Computed values

| crystal | symmetry | method | result |
|---|---|---|---|
| CaNi<sub>4</sub>Ge<sub>2</sub> (calcium nickel germanide) | P4<sub>2</sub>/mnm | DFT (r2SCAN) | (ρλ)_max (worst transport axis) 23.4 ×10⁻¹⁶ Ω m² |
| Ti<sub>4</sub>V<sub>2</sub>Zn<sub>3</sub>C<sub>3</sub> (titanium vanadium zinc carbide) | C2/c | DFT (r2SCAN) | (ρλ)_max (worst transport axis) 28.7 ×10⁻¹⁶ Ω m² |
| intermetallic Mg<sub>2</sub>ZrAg<sub>3</sub> | P4/mmm | DFT (r2SCAN) | (ρλ)_max (worst transport axis) 25.0 ×10⁻¹⁶ Ω m² |
| intermetallic MgRuGa | I4mm | DFT (r2SCAN) | (ρλ)_max (worst transport axis) 16.0 ×10⁻¹⁶ Ω m² |
| YGa<sub>2</sub>Si (yttrium gallium silicide) | P4/mmm | DFT (r2SCAN) | (ρλ)_max (worst transport axis) 10.4 ×10⁻¹⁶ Ω m² |
| NiZnSn | P4/nmm | DFT (r2SCAN) | (ρλ)_max (worst transport axis) 10.1 ×10⁻¹⁶ Ω m² |
| intermetallic CeYGa<sub>3</sub> | Cmcm | DFT (r2SCAN) | (ρλ)_max (worst transport axis) 63.5 ×10⁻¹⁶ Ω m² |
| intermetallic Zr<sub>3</sub>Ti<sub>4</sub> | P6<sub>3</sub>/m | DFT (r2SCAN) | (ρλ)_max (worst transport axis) 25.9 ×10⁻¹⁶ Ω m² |
| Sr<sub>2</sub>InN<sub>2</sub> (strontium indium nitride) | Cmce | DFT (r2SCAN) | (ρλ)_max (worst transport axis) 96.7 ×10⁻¹⁶ Ω m²; current spin polarisation P 10 % |
| intermetallic Zr<sub>4</sub>PtCu | P4/mmm | DFT (r2SCAN) | (ρλ)_max (worst transport axis) 28.1 ×10⁻¹⁶ Ω m² |
| Al<sub>2</sub>CuGaHf<sub>3</sub>Rh<sub>2</sub> | Amm2 | DFT (r2SCAN) | (ρλ)_max (worst transport axis) 88.8 ×10⁻¹⁶ Ω m² |
| La3Rh2Si4 | C2/m | DFT (r2SCAN) | (ρλ)_max (worst transport axis) 33.4 ×10⁻¹⁶ Ω m² |
| intermetallic BaIrAl<sub>4</sub> | Pmma | DFT (r2SCAN) | (ρλ)_max (worst transport axis) 28.2 ×10⁻¹⁶ Ω m² |
| VZnGa | P4/nmm | DFT (r2SCAN) | (ρλ)_max (worst transport axis) 28.6 ×10⁻¹⁶ Ω m² |
| YGa<sub>2</sub>Sb (yttrium gallium antimonide) | P4/mmm | DFT (r2SCAN) | (ρλ)_max (worst transport axis) 16.4 ×10⁻¹⁶ Ω m² |
| intermetallic Y<sub>5</sub>Bi<sub>3</sub> | Pnma | r2SCAN+rVV10 | (ρλ)_max (worst transport axis) 157 ×10⁻¹⁶ Ω m² |
| Sc<sub>3</sub>RuSi<sub>3</sub> (scandium ruthenium silicide) | Pnma | DFT (r2SCAN) | (ρλ)_max (worst transport axis) 71.3 ×10⁻¹⁶ Ω m² |
| ScZn11Si | C2/m | DFT (r2SCAN) | (ρλ)_max (worst transport axis) 20.5 ×10⁻¹⁶ Ω m² |
| Na<sub>2</sub>TlCdF<sub>8</sub> (sodium thallium cadmium fluoride) | Pmmm | DFT (r2SCAN) | (ρλ)_max (worst transport axis) 94.0 ×10⁻¹⁶ Ω m²; current spin polarisation P -100 % |
| Y3Zr3CuTe2 | P-62m | DFT (r2SCAN) | (ρλ)_max (worst transport axis) 47.8 ×10⁻¹⁶ Ω m²; current spin polarisation P 7 % |
| YbNi4B | P6/mmm | DFT (r2SCAN) | (ρλ)_max (worst transport axis) 24.9 ×10⁻¹⁶ Ω m² |
| ZrCu3Si2 | C2/m | DFT (r2SCAN) | (ρλ)_max (worst transport axis) 22.4 ×10⁻¹⁶ Ω m² |
| intermetallic MnPd<sub>4</sub>Al<sub>3</sub> | R-3m | DFT (r2SCAN) | (ρλ)_max (worst transport axis) 13.7 ×10⁻¹⁶ Ω m²; current spin polarisation P 22 % |
| intermetallic Ni<sub>2</sub>Pt<sub>2</sub>Zn<sub>3</sub> | C2/m | DFT (r2SCAN) | (ρλ)_max (worst transport axis) 12.1 ×10⁻¹⁶ Ω m² |
| NbMo<sub>2</sub>Si<sub>6</sub> (niobium molybdenum silicide) | C222 | DFT (r2SCAN) | (ρλ)_max (worst transport axis) 52.5 ×10⁻¹⁶ Ω m² |
| PtZn8Ga2 | C2/m | DFT (r2SCAN) | (ρλ)_max (worst transport axis) 20.5 ×10⁻¹⁶ Ω m² |
| intermetallic ZrCu<sub>8</sub>In<sub>3</sub> | R3m | DFT (r2SCAN) | (ρλ)_max (worst transport axis) 24.4 ×10⁻¹⁶ Ω m² |
| CaRu<sub>2</sub>Ga<sub>2</sub>C (calcium ruthenium gallium carbide) | P4/mmm | DFT (r2SCAN) | (ρλ)_max (worst transport axis) 26.7 ×10⁻¹⁶ Ω m² |
| O<sub>6</sub>SbScYb<sub>2</sub> | P2<sub>1</sub>/c | DFT (r2SCAN) | (ρλ)_max (worst transport axis) 248 ×10⁻¹⁶ Ω m² |
| Zr<sub>2</sub>V<sub>4</sub>Zn<sub>3</sub>N<sub>3</sub> (zirconium vanadium zinc nitride) | C2/c | DFT (r2SCAN) | (ρλ)_max (worst transport axis) 32.1 ×10⁻¹⁶ Ω m² |
| SrY3Fe4O12 | Pm | r2SCAN+U | (ρλ)_max (worst transport axis) 250 ×10⁻¹⁶ Ω m²; current spin polarisation P 3 % |
| intermetallic Sc<sub>3</sub>Ir<sub>2</sub>Ga<sub>4</sub> | C2/m | DFT (r2SCAN) | (ρλ)_max (worst transport axis) 21.0 ×10⁻¹⁶ Ω m² |